Nb1 Se3 Te1 Ti1 (P3m1, No. 156), +1.5% biaxial strain in the (0001) plane; LDA; density of states within about 0.2 eV of the Fermi level 0.980 states/eV per atom
ordered AuIn0.5Al1.5 (Fmm2, No. 42); optB88-vdW; density of states within about 0.2 eV of the Fermi level 0.354 states/eV per atom
hexagonal niobium disilicide; GGA-PBE; density of states within about 0.2 eV of the Fermi level 0.379 states/eV per atom
Hf1 N2 V1 (P-6m2, No. 187), +2.4% biaxial strain in the (0001) plane; PW91; density of states within about 0.2 eV of the Fermi level 0.580 states/eV per atom; mean Fermi velocity 3.016 10⁵ m/s
S2 Se2 Sn1 Ta1, isolated sheet; GGA-PBE; density of states within about 0.2 eV of the Fermi level 0.413 states/eV per atom
Hf1 Os1 Si1 (P-62m, No. 189); r2SCAN+SOC (remark: doubtful: the average over energy may be far from the value at the Fermi level itself, and can even change the other way); density of states within about 0.2 eV of the Fermi level 0.416 states/eV per atom
CeLaTe6, sheet, +0.5% biaxial strain in its plane; GGA-PBEsol (remark: doubtful); density of states within about 0.2 eV of the Fermi level 0.733 states/eV per atom; spin polarisation near the Fermi level 63.40 %; largest spin moment on one atom 0.567 μB
Al1 As2 I2 Nb1 (P2/m, No. 10); LDA; density of states within about 0.2 eV of the Fermi level 0.631 states/eV per atom